Simulation summary

## chalcopyrite-type CuPN2
perturbation theory (r2SCAN) results
electronic permittivity, as AMSET was given it: 6.1

## ZnCu2SiSe4 in Pmn21
HSE results
computed least direct gap: 1.73 eV
computed band gap with spin-orbit coupling: 1.69 eV
lab value: smallest direct gap = 2.35 eV (wurtz-stannite, 300 K), band gap = 2.2 eV (orthorhombic, wurtzite-derived)

## chalcopyrite ZnGeAs2 in I-42d
perturbation theory (r2SCAN) results
electronic permittivity, as AMSET was given it: 13.5

## Y4GeTe3 in Cmmm
r2SCAN+rVV10 results
computed band gap: 0.00 eV

## In2HgS4 in Fd-3m, (110) facet
r²SCAN results
remark: may be polar
surface energy: 0.49 J/m²

## In5Hg2Te2 in Cmce
r2SCAN+rVV10, with independent particles results
film's extinction coefficient k at 193 nm: 1.76
film's refractive index n at 193 nm: 0.55

## Sc3GeTe2 in Fddd
r²SCAN results
shear modulus: 45 GPa
Young's modulus: 112 GPa

## hexagonal GaYO3 in P63cm
a photodiode's simulation (drift-diffusion, with HSE06's gap and AMSET on r2SCAN's bands) results
photodiode bandwidth: 20.71 GHz
bandwidth-efficiency product: 20.71 GHz
saturation current density: 3476.0 A/cm²
quantum efficiency at 213 nm: 100 %

## La2BaO4 in Cmce, (021) facet
r²SCAN results
surface energy: 0.46 J/m²

## Mg2CaF6 in C2/m
r²SCAN results
computed band gap: 7.96 eV

## Zr6CeO14 in Pmm2
r2SCANh results
remark: without LO-TO splitting
highest zone-center phonon frequency: 747 cm⁻¹

## Zn2HgSe3 in Imm2
r²SCAN results
net magnetic moment: 0.00 μB per atom

## NiSO4 in Cmcm, (112) surface
r2SCAN+U results
surface energy: 0.65 J/m²

## Tc2VTi in Fm-3m, (111) facet
r²SCAN results
surface energy: 3.18 J/m²

## YAuO3 in Pbcm, (101) surface
r²SCAN results
surface energy: 1.09 J/m²

## AlCdAgTe3 in I-42d, temperature: 600, bands: hse06, carriers: electrons, doping: 19
strained cells' levels (r2SCAN, without spin-orbit coupling) results
electrons' deformation potential: 5.7 eV

## Be4Te3S in P-4m2
r2SCAN+rVV10 results
lattice thermal conductivity in its best direction at 300 K by the Boltzmann equation in r2SCAN: 35.35 W/(m K)

## V3ScO9 in P21/m, temperature: 300
HSE results
lattice thermal conductivity in its best direction at 300 K by the Boltzmann equation in HSE06: 4.18 W/(m K)
mean lattice thermal conductivity with one isotope of each element at 300 K by the Boltzmann equation in HSE06: 3.54 W/(m K)
share of the heat-carrying phonons' scattering that is by four-phonon collisions at 300 K by the Boltzmann equation in HSE06: 11.4 %
free path beyond which half of the heat is carried at 300 K by the Boltzmann equation in HSE06: 14.7 nm
lattice thermal conductivity along a at 300 K by the Boltzmann equation in HSE06: 2.91 W/(m K)
lattice thermal conductivity along b at 300 K by the Boltzmann equation in HSE06: 4.18 W/(m K)

## In3AsSe3 in Cm, (001) facet
r2SCAN+rVV10 results
remark: perhaps lowered by a distortion
surface energy: 0.57 J/m²

## SnZnNa2O4 in Pc
r2SCAN+rVV10 results
bulk modulus: 69 GPa

## PtCu2Y2SrBa2O10 in C2/m, temperature: 300
HSE results
share of the heat-carrying phonons' scattering that is by four-phonon collisions at 300 K by the Boltzmann equation in HSE06: 8.6 %
free path beyond which half of the heat is carried at 300 K by the Boltzmann equation in HSE06: 14.0 nm

## alpha-WSnO4
r2SCANh results
computed least direct gap: 2.21 eV
density: 7.40 g/cm³
energy above competing phases: 7 meV/atom
lab value: WSnO4 (β, P213): optical gap = 2.91 eV (powder, microcubes)

## CaLaFeSbO6 in P1
HSE06, on the structure from r2SCAN+U, of the electrons alone, at long wavelengths results
birefringence: 0.018
refractive index: 2.004

## defect chalcopyrite Al2ZnSe4
r²SCAN results
formation energy: -0.99 eV per atom

## ZnI2O6 in P21
r2SCAN+U results
formation energy: -0.72 eV per atom

## Mn2Ni5Ge in Pbam, (201) surface
r²SCAN results
work function: 4.76 eV

## Sr2AlNbO6 in Fm-3m, (311) surface
r²SCAN results
surface energy: 1.39 J/m²

## cubic NbKO3
HSE06, on the structure from B3LYP, of the electrons alone, at long wavelengths results
refractive index in HSE06: 2.289
birefringence in HSE06: 0.000
lab value: NbKO3 (Amm2): refractive index = 2.23; NbKO3 (orthorhombic, Amm2): size of the birefringence = 0.1323 (single crystal, at 1064 nm)

## SnRhCuS4 in Imma
r²SCAN results
density: 5.25 g/cm³
energy above competing phases: -62 meV/atom
cohesive energy: 4.08 eV/atom

## NiCo4Mn2SiB2 in P4/mbm, (110) facet
r²SCAN results
surface energy: 2.54 J/m²

## Pd5La in P6/mmm, (10-13) facet
r²SCAN results
surface energy: 1.58 J/m²

## In3GaO6 in Ia-3, no spin
r²SCAN results
formation energy: -1.87 eV per atom